Calculated properties

Crystal & Space group & Case & Method & Remark & Result \\
\hline
FePt4Zn & P4/mmm & (110) surface plane, thickness t = 7.7 Å & HSE06 & - & density of states within about 0.2 eV of the Fermi level 0.358 states/eV per atom; spin polarisation near the Fermi level -2.04 % \\
Ag2GaAl4 & R-3m & (11-20) surface plane, thickness t = 6.0 Å & PBEsol & - & density of states within about 0.2 eV of the Fermi level 0.318 states/eV per atom \\
PtTe5 & Cmmm & (100) surface plane, thickness t = 6.2 Å & r2SCAN & - & density of states within about 0.2 eV of the Fermi level 0.567 states/eV per atom \\
Y2Pt6Si & R-3m & (0001) surface plane, thickness t = 5.8 Å & HSE06 & - & density of states within about 0.2 eV of the Fermi level 0.470 states/eV per atom \\
MnRh5Cu2 & I4/mmm & (100) surface plane, thickness t = 9.4 Å & PBEsol & - & density of states within about 0.2 eV of the Fermi level 1.306 states/eV per atom; spin polarisation near the Fermi level 27.68 %; largest spin moment on one atom 3.462 μB \\
PdCu3 & I4/mmm & (100) surface, 3.7 Å film & r2SCAN & doubtful: the k-mesh, or the interpolation on it, may be too coarse & density of states within about 0.2 eV of the Fermi level 0.455 states/eV per atom \\
CaPdAgSi2 & - & (100) film, about 10 Å thick & TM & - & density of states within about 0.2 eV of the Fermi level 0.514 states/eV per atom \\
Mg2AuAg & - & (110)-oriented film, ~9 Å thick, outermost Ag replaced by Pd & r2SCAN & doubtful & density of states within about 0.2 eV of the Fermi level 0.366 states/eV per atom \\
Cu5Al2 & R-3m & - & r2SCAN & - & density of states within about 0.2 eV of the Fermi level 0.265 states/eV per atom \\
TaMoSi & P-62m & (10-10) surface plane, thickness t = 17.9 Å & r2SCAN & - & density of states within about 0.2 eV of the Fermi level 0.437 states/eV per atom \\
ScHfCu & P4/nmm & (100) surface, 7.8 Å film & WC & - & density of states within about 0.2 eV of the Fermi level 1.380 states/eV per atom \\
TiIrAu & C2/m & (100) surface plane, thickness t = 17.4 Å & HSE06 & - & density of states within about 0.2 eV of the Fermi level 0.487 states/eV per atom \\
Mn2Rh3Ge & Cmmm & (010) surface plane, thickness t = 12.8 Å & PBEsol & - & density of states within about 0.2 eV of the Fermi level 0.613 states/eV per atom; spin polarisation near the Fermi level 43.45 %; largest spin moment on one atom 3.937 μB \\
Pt2Ni & I4/mmm & (001) surface plane, thickness t = 16.5 Å & HSEsol & - & density of states within about 0.2 eV of the Fermi level 0.384 states/eV per atom; spin polarisation near the Fermi level -25.34 %; largest spin moment on one atom 1.336 μB \\
CoNi5 & P4/mmm & (110) surface plane, thickness t = 6.9 Å & HSE12 & doubtful: the run may have ended in a false, metastable or unconverged electronic or spin state & density of states within about 0.2 eV of the Fermi level 0.160 states/eV per atom; spin polarisation near the Fermi level 13.16 %; largest spin moment on one atom 2.262 μB \\
AuSn3Sb & P2_1/c & (010) surface plane, thickness t = 8.9 Å & rev-vdW-DF2 & - & density of states within about 0.2 eV of the Fermi level 0.429 states/eV per atom \\
Ba2Au & I4/mcm & - & r2SCAN+rVV10 & - & density of states within about 0.2 eV of the Fermi level 0.939 states/eV per atom \\
CoPdSb2 & P-3m1 & (10-10) surface plane, thickness t = 6.8 Å & r2SCAN & - & density of states within about 0.2 eV of the Fermi level 0.783 states/eV per atom \\
rock-salt GaTe & Fm-3m & (001) surface, 17.4 Å film & LDA & - & density of states within about 0.2 eV of the Fermi level 0.396 states/eV per atom \\
UIr2Si2 & P4/nmm & (100) surface plane, thickness t = 4.1 Å & TASK & not the ground state & density of states within about 0.2 eV of the Fermi level 0.483 states/eV per atom; spin polarisation near the Fermi level 41.30 %; largest spin moment on one atom 2.293 μB \\
TiZnGa & P6_3/mmc & - & mBEEF & - & density of states within about 0.2 eV of the Fermi level 0.378 states/eV per atom \\
wilkmanite (Ni3Se4) & C2/m & (001) surface plane, thickness t = 10.5 Å & PBEsol & - & density of states within about 0.2 eV of the Fermi level 0.667 states/eV per atom \\
TaRu & - & (010)-oriented film, ~10 Å thick, outermost Ru replaced by Co & mBEEF & - & density of states within about 0.2 eV of the Fermi level 0.769 states/eV per atom; spin polarisation near the Fermi level -8.08 %; largest spin moment on one atom 1.304 μB \\
Fe2Rh6B & Fm-3m & - & r2SCAN & - & density of states within about 0.2 eV of the Fermi level 0.589 states/eV per atom; spin polarisation near the Fermi level 26.02 %; shear modulus (Hill average) 100.6 GPa; Young's modulus (Hill average) 264.4 GPa; elastic constant C11 354.6 GPa; elastic constant C12 178.6 GPa \\